Simulation summary

crystal & symmetry & system & theory & metastable charge-state transition level (2+/+) referenced to the VBM [eV] & metastable charge-state transition level (2+/+) under the CBM [eV] & metastable charge-state transition level (+/0) referenced to the VBM [eV] & metastable charge-state transition level (+/0) under the CBM [eV] & metastable charge-state transition level (0/−) referenced to the VBM [eV] & metastable charge-state transition level (0/−) under the CBM [eV] \\
\hline
HfSiO4 & I41/amd & N on O's site next to interstitial H & HSE06 & 1.20 & 6.04 & 1.14 & 6.10 & 7.19 & 0.05 \\